rhombohedral Cs3 La3 Te8 U1 (R-3m, rhombohedral); r2SCAN+rVV10; U-projected spin moment magnitude from a calculation with spin-orbit coupling 2.02 Bohr magnetons; total spin mag. moment incl. SO coupling 1.91 μB per formula unit
rhombohedral Na4 Pu3 Sc1 Se8 (R-3m, rhombohedral); r2SCAN+rVV10; Pu-projected spin moment magnitude from a calculation with spin-orbit coupling 4.63 Bohr magnetons; total spin mag. moment incl. SO coupling 14.56 μB per formula unit
ScCrTe4 (Imma); r2SCAN+rVV10; Cr-projected spin moment magnitude from a calculation with spin-orbit coupling 3.05 Bohr magnetons
NaCa2PuBr8 (P2/m); r2SCAN+U; Pu-projected spin moment magnitude from a calculation with spin-orbit coupling 4.64 Bohr magnetons; total spin mag. moment incl. SO coupling 4.85 μB per formula unit
monoclinic Ca2CmTaO6 (Pc, monoclinic); r2SCAN; size of the spin moment μS per curium atom with spin-orbit interaction included 6.17 Bohr magnetons; total spin mag. moment incl. SO coupling 6.83 μB per formula unit
ZrFeIr (Imma); r2SCAN; Fe-projected spin moment magnitude from a calculation with spin-orbit coupling 2.79 Bohr magnetons
orthorhombic Au1 Pd5 Pt6 (Immm, orthorhombic); r2SCAN; Pd-projected spin moment magnitude from a calculation with spin-orbit coupling 0.00 Bohr magnetons; Pt-projected spin moment magnitude from a calculation with spin-orbit coupling 0.00 Bohr magnetons; total spin mag. moment incl. SO coupling 0.00 μB per formula unit
monoclinic Ge1 O6 Pd1 Sb1 (C2/c, monoclinic); r2SCAN; Pd-projected spin moment magnitude from a calculation with spin-orbit coupling 0.62 Bohr magnetons; total spin mag. moment incl. SO coupling 1.00 μB per formula unit
tetragonal Ir1 Ni4 Pd3 (I4/mmm, tetragonal); r2SCAN; Ni-projected spin moment magnitude from a calculation with spin-orbit coupling 0.97 Bohr magnetons; Ir-projected spin moment magnitude from a calculation with spin-orbit coupling 0.92 Bohr magnetons; Pd-projected spin moment magnitude from a calculation with spin-orbit coupling 0.35 Bohr magnetons; total spin mag. moment incl. SO coupling 5.53 μB per formula unit
cubic Ag1 Au1 Mn1 Zn1 (F-43m, cubic); r2SCAN; Mn-projected spin moment magnitude from a calculation with spin-orbit coupling 4.18 Bohr magnetons; total spin mag. moment incl. SO coupling 4.26 μB per formula unit
cubic K2 O6 Ru1 U1 (Fm-3m, cubic); r2SCAN; Ru-projected spin moment magnitude from a calculation with spin-orbit coupling 1.07 Bohr magnetons
trigonal Cl6 Na1 Pu1 Rb1 (P-31c, trigonal); r2SCAN+rVV10; Pu-projected spin moment magnitude from a calculation with spin-orbit coupling 3.66 Bohr magnetons; total spin mag. moment incl. SO coupling 3.84 μB per formula unit
monoclinic Fe1 Li1 O8 W2 (C2/c, monoclinic); r2SCAN+U; Fe-projected spin moment magnitude from a calculation with spin-orbit coupling 4.00 Bohr magnetons
TaNiPt14 (P4/mmm); r2SCAN; Ni-projected spin moment magnitude from a calculation with spin-orbit coupling 1.07 Bohr magnetons
Ni2Rh3Pt (C2/m); r2SCAN; Ni-projected spin moment magnitude from a calculation with spin-orbit coupling 0.95 Bohr magnetons; Pt-projected spin moment magnitude from a calculation with spin-orbit coupling 0.34 Bohr magnetons; total spin mag. moment incl. SO coupling 4.04 μB per formula unit
orthorhombic Li2 Np1 O3 (Cmmm, orthorhombic); r2SCAN; Np-projected spin moment magnitude from a calculation with spin-orbit coupling 2.46 Bohr magnetons